Calculated properties

With r2SCAN+rVV10, we obtain for the (101) surface of K2PdH4 in I4/mmm a γ_surf of 0.2 J/m2.

Calculations on As2O13Pb8 in C2/m, #12 with HSE yield a calculated band gap of 3.1 eV.

With r²SCAN, we obtain for TlHf2ZrS6 in C2/m a mass density of 5.22 g/cm3, a formation energy ΔE_cp relative to the most competing phases of -5 meV per atom, an atomization energy per atom of 5.47 eV atom⁻¹ and a D(E_F) of 0.31 per eV per atom.

With GGA-PBE, we obtain for face-centered cubic Al a ΔH_f of 0.0 eV atom⁻¹.

Calculations on Li4Lu5Po6Te4 in P-3m1, #164 with r2SCAN+rVV10 yield a mass density of 7.91 g/cm3, a formation energy ΔE_cp relative to the most competing phases of 42 meV per atom, an atomization energy per atom of 4.07 eV atom⁻¹ and a D(E_F) of 0.18 per eV per atom.

Calculations on Zr2Cu in I4/mmm with r²SCAN yield a magnetization M of 0.0 μB/atom.

Calculations on P solute in (001)-oriented Si in contact with Sb at Δμ = −0.55 eV with r²SCAN yield a surface energy γ of 0.883 J/m2, a clearing chemical potential of -1.07 eV and an absolute chemical potential offset from the nearest phase boundary of 0.52 eV.

With rev-vdW-DF2, we obtain for SnGeS2 in Pmc21 an average volume per atom of 23 Å³/atom.